Computed values

Compound & Symmetry & Case & Method & Result \\
\hline
GaSc$_3$O$_6$ & R3, No. 146 & - & hybrid DFT (HSE06) & computed E$_g$ 6.20 eV \\
(11$\bar{2}$0) In$_3$P$_2$As surface & P3m1, No. 156 & 8.4 Å thick film & DFT (r2SCAN) & ionization potential (IP) 5.35 eV \\